* monoclinic ZrO2 in P21/c, Ge on Zr's site next to interstitial O, charge 0, on the O site with 4 Zr at 2.15 to 2.27 Å, atom: Zr with 8 O at 2.03 to 2.66 Å, 2.7 Å from the defect: PBEsol ΔSCF on r2SCAN geometries (remark: such values missed their lab check, which had only other elements) Zr 3d core-electron binding energy shift (ΔCEBE) relative to the pristine lattice -0.15 eV